r²SCAN+U run on YNiCoO4 in P-1 finished: density = 5.68 g/cm³, energy above competing phases = 71 meV/atom